Computed values

cubic boron nitride, point defect Ni_B, charge +1, spin 1, about Cs symmetry, nucleus: B with 4 N at 1.55 to 1.57 Å, 2.58 Å from the atom with the most spin by HSE06 (remark: in a test radical the isotropic part was over 25% off the all-electron value) -> principal ¹¹B hyperfine value (smallest in size) -0.82 MHz, principal ¹¹B hyperfine value (middle in size) -3.92 MHz, principal ¹¹B hyperfine value (largest in size) -4.57 MHz, core-polarization part of the isotropic ¹¹B hyperfine coupling 0.63 MHz
diamond (carbon), B_C–Ge_C pair, charge 0, spin 1/2, about C3v symmetry, nucleus: B with 3 C at 1.54 Å and 1 Ge at 1.86 Å, part of the defect and with the most spin by HSE06 (remark: in a test radical the isotropic part was over 25% off the all-electron value) -> principal ¹¹B hyperfine value (smallest in size) 5.55 MHz, principal ¹¹B hyperfine value (middle in size) 5.55 MHz, principal ¹¹B hyperfine value (largest in size) 83.9 MHz, core-polarization part of the isotropic ¹¹B hyperfine coupling -35.1 MHz